Simulation summary

When Ba2ZnTeF4 (space group Pmn21) is calculated with r2SCAN, the formation energy is -3.2 eV per atom.
We ran r2SCAN on BiAsO3 (space group P21/c) and found that its formation energy is -1.3 eV per atom.
We ran r2SCAN on Ti10Cd2PbB16 (space group Immm) and found that its formation energy is -0.9 eV per atom.
We ran r²SCAN+D4 on CuRhTe4 (copper rhodium telluride) (space group P2/m) and found that its formation energy is -0.3 eV per atom.
When NiGeO3 (space group R-3) is calculated with HSE06, the formation energy is -1.6 eV per atom.
We ran r2SCAN on Ta3B2C2 (space group P-6m2) and found that its formation energy is -0.7 eV per atom.
We ran r2SCAN on BaHfTi7O3N7 (space group I4/mmm) and found that its formation energy is -2.3 eV per atom.
When Ga33O47 (gallium oxide) (space group Pm) is calculated with r2SCAN, the formation energy is -2.0 eV per atom.
We ran r2SCAN on RbHf2P3 (rubidium hafnium phosphide) (space group P-3m1) and found that its formation energy is -1.1 eV per atom.
We ran r²SCAN+U on Mn4CrO8 (manganese chromium oxide) (space group C2/m) and found that its formation energy is -2.0 eV per atom.
When Ag2SnTe3 (space group Imm2) is calculated with r²SCAN+rVV10, the formation energy is -0.1 eV per atom.
We ran HSE06+D3 on InAsS4 (space group I-4) and found that its formation energy is -0.3 eV per atom.
We ran r2SCAN on Th4TiN5 (thorium titanium nitride) (space group Immm) and found that its formation energy is -1.7 eV per atom.
When the Pd-Ga-Sn compound Pd2GaSn3 (space group I-42d) is calculated with r2SCAN, the formation energy is -0.4 eV per atom.
When Ti5O4 (titanium oxide) (space group I4/m) is calculated with r2SCAN, the formation energy is -2.4 eV per atom.
We ran r2SCAN on the W-Ga compound WGa2 (space group I4/mmm) and found that its formation energy is 0.3 eV per atom.